At the r2SCAN level, a Zn atom (bonded to 5 O; to 4 O without the defect; 2.55 Å from the defect) at an O vacancy (charge +2; the missing O was bonded to 4 Zn; nearest metals Zn at 1.8 Å, Zn at 2.1 Å, Zn at 2.4 Å, Zn at 2.5 Å and Ga at 3.0 Å) in amorphous Ga-Zn oxide (Ga:Zn = 1:1) (remark: such values missed their lab check; a learned potential made the glass; the sign means little, as η is near 1) shows a quadrupole coupling C_Q of ⁶⁷Zn of 17.5 MHz and a field-gradient asymmetry η of 0.91.
At the PBEsol ΔSCF on r2SCAN+rVV10 geometries level, a Ta atom (in F4Ta; bonded to 4 F, and to 2 Si of the surface) of reacted TaF5 (split into F4Ta (on Si and Ti) and F (on Ti)) on bare C54-TiSi2(001) (coverage 0.64 per nm²) (remark: its lab check passed, but had no case like this; the thin slab distorts; the surface is metastable, as it has a lower form; its calibration, in a metal, may not carry over; other products may be lower; less sure for a transition metal in a compound) shows a core-level Ta 4f7/2 binding energy (from the Fermi level, calibrated to one measured line) of 24.29 eV.
According to rev-vdW-DF2, CH3CH adsorbed on Rh(100) has a shortest bond from adsorbate C to surface Rh of 2.04 Å, a shortest bond from adsorbate H to surface Rh of 1.92 Å, a longest C-H bond length within the adsorbate of 1.24 Å and a C-C bond length within the adsorbate of 1.52 Å.
According to r2SCAN, Mn<sub>B</sub> in cubic boron nitride (net spin 1 μB at charge +1 and 2 μB at charge 0, in a metastable form at charge 0) (remark: a lower electronic state was found; such barriers missed their lab check, and real ones can be far lower) has a Marcus capture barrier (electron capture at charge +1) of 2.07 eV, a classical capture barrier from the configuration-coordinate curves (hole capture at charge 0) of 0.87 eV and a Marcus capture barrier (hole capture at charge 0) of 0.81 eV.
At the HISS level, Sr<sub>Hf</sub> in ferroelectric orthorhombic hafnium(IV) oxide (net spin 1 μB at charge -1 and 0 μB at charge -2) (remark: one charge is never the lowest (negative U); such values missed their lab check) shows a vertical emission energy if radiative (electron capture at charge -1) of 3.66 eV, a vertical photoionization energy (electron release from charge -2) of 6.83 eV, a vertical emission energy if radiative (hole capture at charge -2) of 0.14 eV and a vertical photoionization energy (hole release from charge -1) of 3.31 eV.
According to HSE06 on r2SCAN+rVV10 geometries, a bilayer of BiTeI (Te-Bi-I from the bottom) in AbC AbC stacking (sites lettered from the bottom, anions in capitals) (remark: not checked against measurements) has a calculated band gap of 1.65 eV.
At the r2SCAN+rVV10//rev-vdW-DF2 level, CCHCC adsorbed on the Al/Ru-terminated RuAl(110) surface (remark: the same calculation in rev-vdW-DF2 missed its lab check; the slab's lower magnetic state isn't used) shows a formation energy (against CH4(g) and H2(g)) of 5.69 eV.
According to PBEsol on r2SCAN geometries, Sn_Ru in a-Ru<sub>46</sub>W<sub>28</sub>N<sub>26</sub> (mean over sites) (remark: not checked against measurements; a learned potential made the glass; only 1 site gave a value; sites were chosen for an easy hop of the host's atom) has a binding energy to a neighbouring Ru vacancy (positive if they attract) of 0.81 eV.
According to r2SCAN+rVV10, 2D PbGeS<sub>2</sub> (SnS prototype), top Ge+S, bottom Pb+S (uniform polarization reversal at fixed lattice, s is the path length over all atoms) (remark: not checked against measurements) has a polar displacement of the metals along the armchair axis at s = 0.98 Å of -0.28 Å, a polar displacement of the metals along the armchair axis at s = 1.11 Å of -0.35 Å and a polar displacement of the metals along the armchair axis at s = 1.25 Å of -0.42 Å.
According to PBE0-D3(BJ) on r2SCAN+rVV10 geometries, one N2 molecule in GeSe in the amorphous state (remark: not checked against measurements; a learned potential made the glass; in some cells a lower path may be missing, or the top is approximate, as no saddle converged, or the barrier is only a lower bound for its path) has a barrier to permeation (highest point of the easiest path through the glass, relative to the free gas, median over 5 cells) of 1.42 eV and a barrier to diffusion (highest point of the easiest path through the glass, relative to the lowest site, median over 5 cells) of 1.61 eV.
At the RPBE//rev-vdW-DF2 level, the reaction Ru(C6H6)(chd)* + O* → Ru(cyclo[CCHCHCHCHCH])(chd)* + OH* on Ru(10-15) precovered with 5.9 O per nm² (1.69 nm² cell, chd: 1,3-cyclohexadiene) (remark: the layer rearranges into a higher form than its reference, and a lower one may exist; an adsorbate's ring lies on the surface, and has nearly left its metal; the search may have missed a lower arrangement of the layer) shows an activation barrier from the separately adsorbed reactants of 1.31 eV.
According to r2SCAN, a Ga atom (with a share of the trapped electrons; neighbours O at 1.85, 1.89 and 1.92 Å; nearest metal Ga at 2.49 Å; 1.52 Å from the defect) at an O vacancy (charge 0; the missing O was bonded to 3 Ga; nearest metals Ga at 1.5 Å, Ga at 1.5 Å, Ga at 2.0 Å, Ga at 3.2 Å and Zn at 3.3 Å) in amorphous Ga-Zn oxide (Ga:Zn = 5:1) (remark: a learned potential made the glass) has a gain of s electrons in the atom's sphere (relative to the same atom without the defect) of 0.10.
According to HSE06-D3(BJ)//r2SCAN+rVV10, the reaction O-Ti(OiPr)3* + H2O → O-Ti(OH)(OiPr)2* + iPrOH (co-reactant's ligand exchange; following O-H* + Ti(OiPr)4 → O-Ti(OiPr)3* + iPrOH; the grafted Ti is bonded to two O of the surface) on hydroxylated m-ZrO<sub>2</sub>(-111) with 4.5 bridging OH per nm² (1.33 nm² cell) has a calculated gap of the thin slab with its surface states (before the step) of 5.37 eV, a highest occupied level of the slab (before the step, relative to vacuum) of -6.80 eV, a lowest unoccupied level of the slab (before the step, relative to vacuum) of -1.43 eV, a calculated gap of the thin slab with its surface states (at the transition state) of 4.79 eV, a calculated gap of the thin slab with its surface states (after the step, with any gaseous product gone) of 5.39 eV and a highest occupied level of the slab (after the step, with any gaseous product gone, relative to vacuum) of -6.94 eV.
At the PBEsol level, the band of the symmetric Si-N stretch of N bonded to two C and Si (mixed with the symmetric N-C stretch of CH3 bonded to N; one mode per cell) at the reacting site after the step O-SiMe3* + SiH(NMe2)3 → O-SiH(NMe2)2* + SiMe3(NMe2) (earlier: SiMe3(NMe2) binds at O-H and loses NMe2 as HNMe2) on α-cristobalite SiO<sub>2</sub>(101) surface with 4.9 single silanol groups per nm² (1.6 nm² cell) (remark: not checked against measurements; the product may have lower forms) shows an infrared intensity (per cell, field normal to the surface) of 0.0 km/mol.
According to r2SCAN+rVV10, a freestanding (001)-oriented Hf<sub>0.5</sub>Zr<sub>0.5</sub>O<sub>2</sub> thin film 6 cation layers thick, cut from the ferroelectric orthorhombic Pca2_1 phase (polar axis c, Hf and Zr in alternate planes, 1×2 cell, with 2 × (OH⁻ added on the positive face and H⁺ added on the negative face), doped with 2 Nd for Hf and 1 O vacancy per 53 Å² cell, dopants in the outermost cation layer at the polarization's negative face) (remark: not checked against measurements) has a mean effective coordination number of Nd of 5.2, a mean bond length of Nd of 2.346 Å, a mean Bader charge of Nd of 2.19 e, a shortest distance from Nd to Nd of 5.06 Å, a shortest distance from Nd to O vacancy of 1.76 Å and a mean change in the bond vectors far from the dopants of 0.02 Å.
According to r2SCAN, substitutional Al on the Si site at the Si-core 90° Shockley partial in cubic carborundum (F-43m, #216) (Burgers vector 1/6⟨112⟩, line along ⟨110⟩, glide plane (111), core structure: glide set, with the double-period reconstruction, one defect per 12.3 Å of line) (remark: this method missed its lab check in Si) has a binding energy to the dislocation (positive if they attract, Fermi level 0.52 eV above the valence band) of 1.35 eV and a binding energy to the dislocation (positive if they attract, Fermi level 1.72 eV above the valence band) of 0.59 eV.
At the HSE06 on r2SCAN+rVV10 geometries level, wurtzite GaN with Mg on 37.5% of the cation sites and W on 12.5% of the cation sites (stress-free, one quasi-random Ga24Mg18W6N48 cell, uniform polarization reversal through the layered hexagonal structure) (remark: not checked against measurements; an electronic state is unsure) shows a switching barrier of 129.5 meV per formula unit.
According to RPBE ΔSCF on r2SCAN+rVV10 geometries, a Si atom (bonded to 4 Cl) of intact adsorbed SiCl4 on bare W(110) (coverage 0.88 per nm²) (remark: its lab check passed, but had no case like this; at best metastable, as a reacted form is lower) has a core-level Si 2p3/2 binding energy (from the Fermi level, calibrated to one measured line) of 102.98 eV.
At the binary-encounter-Bethe (BEB) theory on G0W0 levels//ωB97X-D3(BJ) level, gaseous TeO(OH) (name: hydroxooxotellurium) (remark: not checked against measurements) shows a total electron-impact ionization cross section at 70 eV of 8.22 Å², a total electron-impact ionization cross section at 100 eV of 8.10 Å², a total electron-impact ionization cross section at 200 eV of 6.57 Å², a total electron-impact ionization cross section at 500 eV of 3.93 Å² and a total electron-impact ionization cross section at 1000 eV of 2.40 Å².
At the G0W0 from r2SCAN + r2SCAN relaxation energies level, Zr<sub>Zn</sub> in cubic ordered Mg<sub>0.125</sub>Zn<sub>0.875</sub>Se (F-43m, #216) (an ordered alloy, on the 4b site with 4 Se neighbours at a mean 2.47 Å) (remark: less sure for a partly filled d or f shell; the host's gap may be too narrow; not converged with the cell's size; not checked against measurements) shows a transition level above valence band (+2/+1) of 1.74 eV.
At the harmonic transition-state theory on rev-vdW-DF2 level, the reaction Ni(dmap)2* → Ni(dmap)* + dmap* on Al/Ni-terminated NiAl(110) precovered with 1.2 dmap per nm² (1.64 nm² cell, dmap: 1-dimethylamino-2-propoxide) (remark: this method missed its lab check on clean surfaces' barriers; the layer has a lower arrangement that the search missed; the search may have missed a lower arrangement of the layer; any barrier to entering the layer is left out; may be too fast, as any rise to the separated fragments isn't counted; DFT didn't follow the whole path) shows a log10 of the reaction probability per collision from the gas (300 °C, if the layer doesn't block it) of 0.0.
According to r2SCAN, the Ti<sub>Si</sub>-C<sub>Si</sub> associate in beta-trisilicon tetranitride (P6<sub>3</sub>/m, #176) (net spin 0 μB at charge -2 and 1 μB at charge -3, in a metastable form at charge -2) (remark: it has rearranged away from the named sites; such values missed their lab check) has a relaxation energy (charge -2, from the geometry of charge -3) of 0.65 eV, a Huang Rhys factor (charge -2, from the geometry of charge -3) of 9.3, an effective phonon energy (charge -2, along the -2/-3 configuration coordinate) of 57 meV, a relaxation energy (charge -3, from the geometry of charge -2) of 0.65 eV, a Huang Rhys factor (charge -3, from the geometry of charge -2) of 9.7 and an effective phonon energy (charge -3, along the -2/-3 configuration coordinate) of 54 meV.
At the r2SCAN level, the V<sub>O</sub>-N<sub>O</sub> associate in C-type yttrium sesquioxide (charge +1, C1 symmetry, atom: the defect's N, with 4 Y as neighbours) shows a single-atom (Einstein) wavenumber (stiffest axis, with all other atoms held) of 619 cm-1, a single-atom (Einstein) wavenumber (middle axis, with all other atoms held) of 452 cm-1 and a single-atom (Einstein) wavenumber (softest axis, with all other atoms held) of 314 cm-1.
At the DD-PBE0 on HSE06 geometries level, Ca on Ga's site next to interstitial Li in wurtzite GaN (P63mc) (charge +1, spin 1/2, about Cs symmetry, nucleus: Ga with 4 N at 1.92 to 1.96 Å, 1.96 Å from the atom with the most spin, mean of 2 alike) (remark: the isotropic part lacks core polarization) shows an isotropic ⁶⁹Ga hyperfine coupling a of -86.0 MHz and an axial ⁶⁹Ga hyperfine coupling b (A∥ = a + 2b) of -1.49 MHz.
According to PBEsol, Al<sub>i</sub> in gallium monophosphide (charge +1) has a distance from Al to P (the nearest P) of 2.32 Å, a stretching force constant between Al and P (the nearest P) of 8.0 eV/Å², a distance from Al to P (the 2nd to 4th nearest P) of 2.43 Å, a stretching force constant between Al and P (the 2nd to 4th nearest P) of 4.9 eV/Å², a distance from Al to Ga (the nearest Ga) of 2.56 Å and a stretching force constant between Al and Ga (the nearest Ga) of 4.6 eV/Å².
According to HSEsol, the Mg<sub>Al</sub>-Ge<sub>Al</sub> associate in aluminium nitride (in its lowest form at each charge) (remark: not checked against measurements) has a relaxation volume (charge +1, Fermi level at the valence band top) of 5.5 Å³, a relaxation volume (charge +1, Fermi level at the conduction band bottom) of 12.3 Å³, a slope of the formation energy with tensile biaxial strain in the (001) plane (charge +1, Fermi level at the valence band top) of -52 meV/%, a slope of the formation energy with tensile strain under uniaxial stress along [100] (charge +1, Fermi level at the valence band top, minimum over orientations) of -20 meV/% and a slope of the formation energy with tensile strain under uniaxial stress along [100] (charge +1, Fermi level at the valence band top, maximum over orientations) of -18 meV/%.
According to rev-vdW-DF2, AlH2(N(CH3)2) adsorbed on Al/Cu-terminated θ-CuAl2(101) (remark: this method missed its lab check) has an adsorption energy (negative if bound) of -1.99 eV and a formation energy (against Al(s), CH4(g), NH3(g) and H2(g)) of 0.38 eV.
At the RPBE//rev-vdW-DF2 level, the reaction Zr(CH3O)(MeCp)2(CH3)* → Zr(MeCp)2(CH3)* + CH3O* on Si-terminated ZrSi2(021) (axes c < a < b) (remark: an earlier saddle may be higher; only an estimate, as no saddle converged) shows an activation barrier from the adsorbed reactant of 1.21 eV and an energy of the transition state relative to the gas-phase reactant of 1.26 eV.
According to HSE06, H interstitial close to the SiO<sub>2</sub>/Si(001) interface, 1.5% biaxially compressed (1.4 Å into the amorphous SiO2 from interface 1, bonded to 1 Si at charge +1, bonded to 1 O at charge -1) (remark: one site in one model; one charge is only metastable; its rebonding leaves an atom further out short of a bond; the H stays a proton, with its electrons on the stack's own atoms; this method missed its lab check; includes rebonding) has a vertical level above valence band of Si (charge 0 to +1) of 0.18 eV, a relaxation energy after the vertical transition (charge 0 to +1) of 1.28 eV and a mass-weighted displacement ΔQ between the charge states (+1/0) of 11.5 amu^½ Å.
At the r2SCAN with HSE06 band edges level, B on O's site in MgZnO2 (Pmc21) (an ordered alloy, on the 2a site with 2 Mg + 2 Zn neighbours at a mean 1.98 Å, in the growth that favours it most, with chemical potentials relative to the elements of -2.01 eV for B and -3.28 eV for O) (remark: the host itself is unstable; the chemical potentials are unsure; not checked against measurements) shows a formation energy with Fermi level at valence band top (charge +2) of -0.01 eV and a formation energy with Fermi level at valence band top (charge +1) of 2.85 eV.
At the r2SCAN+rVV10 level, the reaction CH3* + H* → CH4(g) (recombinative desorption) at two bonded surface atoms (B-CH3 and N-H) on otherwise bare GaN(10-10) (1.32 nm² cell) shows a C-H distance at the transition state (a bond that the reaction forms) of 1.33 Å, a B-C distance at the transition state (a bond that the reaction breaks) of 1.92 Å, a N-H distance at the transition state (a bond that the reaction breaks) of 1.40 Å and a lower bound on the transition state's imaginary frequency of 1379 cm-1.
According to r2SCAN, Si-site Ni at the commensurate tetragonal MoSi<sub>2</sub>(110)/TiN(111) heterointerface, Ti-terminated on the TiN side (one solute atom per 0.71 nm², matched at 4:9 surface cells, rotated by 0.1°, TiN strained by 0.9% and 0.6%) (remark: not checked against measurements; an idealized interface, with no sites tried inside the TiN; the conductor would break within itself first) has a free-surface segregation energy from a substitutional site in bulk MoSi2 (negative if bound) (solute on the MoSi2 fracture surface) of -1.37 eV.